First-principles data

| compound | space group | theory | remark | result |
|---|---|---|---|---|
| Zr2W2C3 | C2/m, no. 12 | r2SCAN meta-GGA | metallic, and in good metals electrons carry most of the heat | bulk modulus divided by modulus of rigidity 1.82; compressional wave velocity 6.20 km s⁻¹; transverse elastic wave velocity vt 3.49 km s⁻¹; average sound speed v_avg 3.89 km s⁻¹; Debye temperature (ΘD) 490 K; glass limit of κ_lat 1.3 W/m-K |
| TiNb3Se6 | P6322, no. 182 | r2SCAN meta-GGA | - | mean atomic volume 21 A^3/atom |
| La6FeIn2 | I4/mmm, no. 139 | r2SCAN meta-GGA | - | absorptive part of the interband relative permittivity at 3 eV 12; absorptive part of the interband relative permittivity at 5 eV 7.4 |
| Ag2MgGeS4 | Pmn21, no. 31 | r2SCAN meta-GGA | - | me* 0.26 m_0 |
| Ca2Ni3Sn2 | Pmma, no. 51 | r2SCAN meta-GGA | - | formation enthalpy -0.4 eV per atom |
| Y2ScZrP4 | P2/m | r2SCAN meta-GGA | - | scandium electric field gradient (Vzz) 0.37 ×10²¹ V/m²; scandium electric field gradient (EFG) asymmetry parameter 0.74; Sc quadrupolar coupling magnitude 1.98 MHz; highest NQR transition frequency for Sc 0.400 MHz; zirconium electric field gradient (Vzz) 1.06 ×10²¹ V/m²; zirconium electric field gradient (EFG) asymmetry parameter 0.46 |
| TlAg3TiSe4 | P-43m, no. 215 | r²SCAN+rVV10 | - | formation enthalpy -0.5 eV per atom |
| Y6Pd2C | P21/c, no. 14 | r2SCAN meta-GGA | - | yttrium 4d density of states at the Fermi energy per eV per yttrium atom 1.16; palladium 4d density of states at the Fermi energy per eV per palladium atom 0.15; carbon 2p density of states at the Fermi energy per eV per carbon atom 0.16 |
| VFeRhPt | Pmmm, no. 47 | r2SCAN meta-GGA | - | rigidity modulus 124 GPa; Young's modulus of elasticity 313 GPa; Poisson's coefficient ν 0.26; crystallographic density Dx 12.3 g/cm3; K 216 GPa; universal anisotropy factor AU 0.67 |
| TiCoIn | P-62m | r2SCAN meta-GGA | - | absorptive part of the interband relative permittivity at 3 eV 16; absorptive part of the interband relative permittivity at 5 eV 8.0 |
| Sr2RhZn3Sn4 | P-4m2 | r2SCAN meta-GGA | - | NN Zn–Sn separation 2.65 angstrom; NN Rh–Sn separation 2.68 angstrom; NN Sr–Rh separation 3.52 angstrom |
| VCr2Si6 | C222, no. 21 | r2SCAN meta-GGA | - | NN Cr–Si separation 2.44 angstrom; shortest Si–Si distance 2.44 angstrom; NN V–Si separation 2.47 angstrom |